Formula, Case, Method, Remark, Result
bilayer of GaSe-type In2SSe (Se-In-In-S from the bottom) on InSe with its upper layer shifted 5/6 of the cell's long diagonal from AbbA AbbA stacking, "sites lettered from the bottom, anions in capitals, strained to a common lattice, AbbA BccB is at 1/3", r²SCAN+rVV10, not checked against measurements, sliding energy measured from the AbbA BccB registry 52.05 meV per unit cell; vertical distance between the nearest atomic planes of adjacent layers 3.558 Å; electrostatic potential step Δφ across the slab (vacuum above minus below) -175.3 mV
parallel-stacked bilayer InSe halfway between the AbbA BccB and AbbA CaaC stackings, "at -1% biaxial strain, sites lettered from the bottom, anions in capitals", optB86b-vdW, not checked against measurements; sensitive to the choice of valence shells, sliding energy measured from the AbbA BccB registry 18.66 meV per unit cell; vertical distance between the nearest atomic planes of adjacent layers 3.167 Å